Calculated properties

| Crystal | Symmetry | Case | Theory | Remark | Result |
|---|---|---|---|---|---|
| gas-phase dissociative electron attachment e⁻ + Hf(NMe2)3(OEt) → Hf(NMe2)3 + OEt⁻ | - | - | r2SCAN-D4//ωB97X-D3(BJ) | not checked against measurements | minimum energy thermochemically required for the reaction at 0 K 3.53 eV |
| rutile TiO2 with 1 S for O in 8 formula units | - | stress-free, space group Cm, the ideal rutile cell's axes a ≤ b | LDA | not checked against measurements; undoped rutile TiO2 comes out much too soft; includes local shifts around the defects | average polar displacement of Ti along a 0.094 Å; polar displacement parallel to b averaged over titanium sites 0.072 Å; site-averaged Ti polar displacement δ_c 0.000 Å |
| the gas-phase reaction Al(dmap)(CH3)2 → Al(CH3N(CH2)CH2CH(CH3)O)(CH3) + CH4 | - | dmap: 1-dimethylamino-2-propoxide | ωB97M(2)//PBE0-D3(BJ) | the same calculation in ωB97M-V missed its lab check on main-group barriers | activation enthalpy at 298 K (one step) 250.8 kJ mol⁻¹ |
| H* + WF6* → HF* + WF5* on Si-terminated tetragonal WSi2(112) | - | - | RPBE//rev-vdW-DF2 | only an estimate, as no saddle converged; further bonds break past the saddle | reaction barrier referenced to the separately adsorbed reactants 1.90 eV |
| amorphous phase of In-Ga-Zn-O with 1:3:2 cation stoichiometry | - | Zn atom (neighbours O at 2.01, 2.01, 2.09, 2.10 and 2.21 Å; nearest metal Ga at 2.88 Å; 2.74 Å from the defect) at an O vacancy (charge +2; the missing O was bonded to 2 In and 1 Zn; nearest metals In at 2.2 Å, In at 2.5 Å, Zn at 2.7 Å, Ga at 3.4 Å and Ga at 3.5 Å) | LAK ΔSCF on r2SCAN geometries | not checked against measurements; a learned potential made the glass; includes a lasting rearrangement of the glass; without the cell's charged background, about 0.2 eV higher per unit of positive charge | ΔE_B(Zn 2p) with respect to the pristine-film Zn average 0.37 eV |
| threefold-coordinated C atom with one dangling bond and three Si neighbours, near the interface between Al2O3 and 4H-SiC(0001) | - | 1.0 Å into the 4H-SiC from interface 2, the C face, (000-1), of 4H-SiC against Al2O3, total charge +1, reaction: C-H → bare C + H in a nearby bond | HISS | one path at one site in one model; the same calculation in HSE06 missed its lab check | energy of the initial state relative to the neutral passivated site alone and a hole at the valence edge of 4H-SiC -0.14 eV; energy of the transition state relative to the neutral passivated site alone and a hole at the valence edge of 4H-SiC 2.67 eV |
| a free-standing (100) film of 8 cation layers cut from tetragonal (P42/nmc) HfO2 | - | indexed on a 3.6 × 3.6 × 5.2 Å cell, with 1 × (3 O replaced by 2 N) on each face per 37 Å² cell | HSE06 on r2SCAN+rVV10 geometries | not checked against measurements; it may have no barrier to the lower form; only metastable | surface energy (mean of both faces, relative to the crystal and free NH3 and H2O at 0 K) 3.2 J/m²; relative energy ΔE with the bulk m-phase (P21/c) and isolated NH3 and H2O at 0 K as reference states 1075.3 meV per cation; absolute value of the vacuum-level discontinuity across the film 0.00 eV |
| NH2/NH-terminated amorphous Si3N4 (4.3 NH2/nm², 4.3 NH/nm²) | - | reaction N-H* + HfCl4 → N-HfCl3* + HCl at a full inhibitor layer of 1,2-ethanedithiol (bound by ethanedithiol + NH2* → C2H5S2* + NH3; 3.4 per nm²), less one molecule per cell,, at a gas pressure of 10 Pa, in a 1.16 nm² simulation cell | transition-state theory on HSE06-D3(BJ)//r2SCAN+rVV10 | not checked against measurements; a lower path may exist; an unconfirmed saddle; its edge-sharing tetrahedra may be unusually reactive; one patch of a glass that a learned potential made; other bonds change too; the reference layer relaxed to a lower form; the slab has a lower form; with estimated vibrations | log10 of the net rate per site in s⁻¹ at 150 °C, for this reaction in the absence of competing ones -7.9; log10 of the net rate per site in s⁻¹ at 250 °C, for this reaction in the absence of competing ones -4.2; log10 of the net rate per site in s⁻¹ at 350 °C, for this reaction in the absence of competing ones -3.0 |
| alpha-Al2O3 | - | nitrogen at the oxygen position, charge 0, spin 1/2, about C2 symmetry, nucleus: O with 4 Al at 1.86 to 2.02 Å, 2.69 Å from the atom with the most spin, mean of 2 alike | DD-PBE0 on HSE06 geometries | - | ¹⁷O isotropic hyperfine coupling constant -15.2 MHz; A_dip(¹⁷O) (A∥ = A_iso + 2A_dip) -6.32 MHz; electric quadrupole interaction constant eQV_zz/h of O-17 2.41 MHz; net spin within the atom's Voronoi cell 0.036 electrons |
| CH on the (111) surface of iridium precovered with 9.7 fluorine atoms per nm² | - | simulation cell of 1.03 nm² in the surface plane | optB88-vdW//rev-vdW-DF2 | the same calculation in rev-vdW-DF2 missed its lab check on clean surfaces | formation energy relative to CH4(g) and H2(g) 0.61 eV; adsorption energy difference from the bare surface (positive if weaker) 0.13 eV |
| a-SiO2 slab with 4.1 surface OH per nm² | - | reaction C6H4N3* + H2O → benzotriazole + OH* at a full inhibitor layer of benzotriazole (bound by benzotriazole + OH* → C6H4N3* + H2O; 2.1 per nm²), lateral cell area: 1.45 nm² | r2SCAN+rVV10 | this method missed its lab check on layers' densities and losses; one patch of a glass that a learned potential made; the slab has a lower form | ΔE_rxn (separated reactants → adsorbed products) -1.02 eV; ΔE_r for non-interacting reactants going to non-interacting products -0.25 eV; gaseous product desorption energy 0.77 eV |
| the gas-phase dissociation AlCl(OtBu)⁺ (rearranged) → Al(OtBu)⁺ + Cl | - | - | ωB97M-V//ωB97X-D3(BJ) | not checked against measurements | energy of dissociation at 0 K 4.60 eV |
| ferroelectric orthorhombic ZrO2 | - | carbon interstitial | r2SCAN with HSE06 band edges | a lower state may be missing | highest thermodynamically stable charge state 4 e; lowest stable defect charge state -2 e |
| underdense amorphous InGaZnO4 of density 5.53 g/cm³ | - | O atom (neighbours In at 2.05 Å (which has 5 O), In at 2.05 Å (4 O), In at 2.19 Å (6 O); 3.08 Å from the defect) at an O vacancy holding one H (charge 0; as H on metal; the missing O was bonded to 2 In and 1 Zn; nearest metals In at 1.9 Å, In at 2.3 Å, Zn at 2.4 Å, In at 3.2 Å and Zn at 3.3 Å) | LAK on r2SCAN geometries | not checked against measurements; a learned potential made the glass; this form is never the stable one in HSE06 | A_iso(¹⁷O) -38.1 MHz; principal ¹⁷O HFCC (smallest in magnitude) -22.7 MHz; principal ¹⁷O hyperfine coupling constant of intermediate magnitude -23.7 MHz; ¹⁷O hyperfine principal value (largest in magnitude) -67.9 MHz |
| the gas-phase reaction Mo(MeCp)(CO)2(NO) + Si(OH)(NH2)3 → Mo(OSi(NH2)3)(CO)2(NO) + MeCpH | - | second reactant: a molecular model of a silanol on nitride; surface modeled: silicon nitride; MeCpH: 1-methylcyclopentadiene | ωB97M-V//ωB97X-D3(BJ) | not checked against measurements; the new group bends back onto the metal, which a surface may not allow | ΔH of reaction at 298 K 85.1 kJ mol⁻¹; Gibbs free energy change for the reaction at 100 °C and 1 bar 86.8 kJ mol⁻¹; Gibbs free energy change for the reaction at 200 °C and 1 bar 87.9 kJ mol⁻¹; Gibbs free energy change for the reaction at 300 °C and 1 bar 89.2 kJ mol⁻¹; Gibbs free energy change for the reaction at 400 °C and 1 bar 90.7 kJ mol⁻¹ |
| H2 adsorbed on the Al/Rh termination of RhAl(110) | - | - | rev-vdW-DF2 | this method missed its lab check | adsorption energy E_ads (negative = bound) -0.52 eV |
| complex formed between HF and Si(NH2)4 in the gas phase before they react to yield NH3 and SiF(NH2)3 | - | singlet; second reactant: a molecular model of an amino group; surface modeled: silicon nitride | ωB97X-D3(BJ) | - | H-F bond length (bond that breaks during the reaction) 0.98 Å; MBO(H–F) for the bond broken during the reaction 0.83; Si-N bond length (bond that breaks during the reaction) 1.76 Å; MBO(Si–N) for the bond broken during the reaction 1.03; H-N bond distance (bond that forms during the reaction) 1.62 Å; Mayer bond order of the H–N bond formed in the reaction 0.18 |
| InAs (F-43m) with Te on 6.25% of the As sites (1.1×10²¹ cm⁻³) | - | periodic array of neutral dopants, at the undoped r2SCAN+rVV10 lattice, no spin-orbit coupling | HSE06 on r2SCAN geometries | not checked against measurements; the sampled k-points may miss some valleys | E_F − E_C 1.480 eV |
| a shorted capacitor of polar (Pca21) ZrO2 (111) between Mo-ended MoN(0001) electrodes | - | 6 cation planes thick, NiAs-type MoN strained to fit the film, abrupt single-domain model, polarization counted from cubic fluorite | LDA on r2SCAN+rVV10 geometries | the same calculation in r2SCAN+rVV10 missed its lab check; includes any change in the interface's bonding | electron barrier with polarization pointing away from the electrode minus that with it pointing toward the electrode 0.18 eV |
| hydrogen-terminated germanium (100)-(2×1) with one hydrogen atom at each end of every dimer | - | band of the antisymmetric deformation of CH3 bonded to N (12 modes per cell) at the reacting site after the step Ge-H* + Hf(NMe2)4 → Ge-Hf(NMe2)3* + HNMe2, lateral cell size 1.3 nm² | GGA-PBEsol | not checked against measurements; the product may have lower forms; rough, from few k-points | in-plane infrared intensity I_x + I_y per cell 150 km/mol |
| TaH2 | Fm-3m, no. 225 | - | r2SCAN+rVV10//rev-vdW-DF2 | not checked against measurements | heat of formation -0.1 eV atom⁻¹ |
| P21/c ZrO2 with 3.12% of the cations replaced by Zn, charge-balanced by O vacancies at 1.56% site concentration | - | epitaxially strained to the (111) plane of the polar phase at +2% biaxial strain, in its own lowest-energy orientation, single Zr31ZnO63 SQS | LDA | not checked against measurements | calculated E_gap (counting any defect levels) 3.5 eV |
| shorted MIM capacitor with a wurtzite Al0.67Sc0.33N(0001) dielectric and Pt(111) electrodes | - | 8 cation planes thick, ordered alloy with zigzag chains of the rarer cation, at -1% biaxial strain, fcc Pt strained to fit the film, abrupt single-domain model | PBEsol with a finer k-mesh on r2SCAN+rVV10 geometries | the same calculation in r2SCAN+rVV10 missed its lab check; includes any change in the interface's bonding | electron barrier with polarization pointing away from the electrode minus that with it pointing toward the electrode -0.34 eV |
| H interstitial in a metal–insulator–metal stack of amorphous Al2O3 with Ru(0001) electrodes | - | embedded 3.1 Å in the electrode at interface 1, 10.5×10¹³ cm⁻² | r²SCAN | one site in one model | nearest-neighbor distance of the H atom, to Ru 1.91 Å; charge state of the H atom by Bader charge partitioning -0.24 e |
| interstitial H near the SiO2/Si(110) interface | - | d = 0.0 Å into Si from interface 2, O-bonded (1) for q = +1, Si-bonded (1) for q = -1 | HSE06 | one site in one model; a metastable level; a charge may be bound only by the small cell; this method missed its lab check | (0/-1) charge transition level above the Si VBM 0.58 eV; trap level depth E_c − E_t for the 0/-1 transition, relative to E_c of silicon 0.54 eV; defect level (0/-1) above E_V of a-SiO2 4.18 eV; separation between the amorphous SiO2 conduction-band edge and the 0/-1 trap level, E_C − E_t 3.29 eV |
| shorted MIM capacitor with a wurtzite AlN(0001) dielectric and W(110) electrodes | - | 10 cation monolayers, single-domain state, abrupt contacts to body-centred cubic W strained onto the film | TASK on r2SCAN+rVV10 geometries | the same calculation in HSE06 missed its lab check | φ_Bn at the interface where P points from the electrode into the film 2.85 eV; electron barrier height for polarization directed toward the interface 3.77 eV; hole injection barrier at the electrode from which the polarization points away 3.18 eV; depth of the valence-band maximum below the electrode Fermi level (P toward the interface) 2.26 eV |
| the reaction Nb(CH3O)5(g) + Si2Cl6(g) + 1/2 H2(g) → NbSi2(s) + 5 HCHO(g) + 6 HCl(g) | - | - | ωB97M-V with measured sublimation enthalpies and rev-vdW-DF2's formation energy of the solid | this method missed its lab check | 298 K reaction enthalpy 10.25 eV |
| gaseous Mo(cod) | - | name: (1,5-cyclooctadiene)molybdenum | ωB97M-V without VV10//ωB97X-D3(BJ) | - | magnitude of the dipole moment 3.19 D |
| reaction Ru(cymene)* + O* → Ru* + cyclo[C(CH(CH3)2)CHCHC(CH3)(O)CHCH]* on Ru(10-11) | - | cymene: p-cymene | harmonic transition-state theory on rev-vdW-DF2 | this method missed its lab check on barriers; the saddle is only one stage's, and another may be higher; DFT didn't follow the whole path | common logarithm of the rate constant of the forward reaction in s⁻¹ per site, at 200 °C and unit coverages -13.3; common logarithm of the rate constant of the forward reaction in s⁻¹ per site, at 300 °C and unit coverages -9.0; common logarithm of the rate constant of the forward reaction in s⁻¹ per site, at 400 °C and unit coverages -5.9; common logarithm of the rate constant of the back reaction in s⁻¹ per site, at 300 °C and unit coverages -0.9 |
| SnO2(110) (rutile, clean surface) | - | surface Sn atom (bonded to 6 O; 1.2 Å below the surface's top heavy atom; one of 6 alike) | r2SCAN+rVV10 | - | min. Sn-O bond distance 1.98 Å; d_max(Sn–O) 2.16 Å |
| wurtzite-type AlN with calcium substituted on 16.7% and silicon on 16.7% of the cation sites | - | (0001) film, in-plane biaxial strain -1%, a single quasi-random Al32Ca8Si8N48 configuration | GGA-PBEsol | not checked against measurements | static dielectric tensor component ε_11 = ε_22 at constant strain (3 ∥ c) 9.50; κ_33 (static, fixed strain) 11.49 |
| the gas-phase dissociative ionization e⁻ + Ru(CO)4(SMe2) → Ru(CO)3(SMe2) + CO⁺ + 2 e⁻ | - | - | ωB97M-V//ωB97X-D3(BJ) | not checked against measurements | minimum energy thermochemically required for the reaction at 0 K 15.37 eV |